DFT results

| compound | space group | method | ⟨dNN⟩ (Sn site, 4-fold coordination) [Å] |
|---|---|---|---|
| Li2BaSnSTeSe2 | Cm | HSE06 | 2.545 |
| ZnSnHg4S2Se4 | Cm | HSE06 | 2.805 |
| BaZrSnO5 | C2/c | r²SCAN | 1.960 |
| SnZnSeTe | Cc | PBEsol | 2.972 |
| Sr2MgSn3 | Cm | r²SCAN | 3.071 |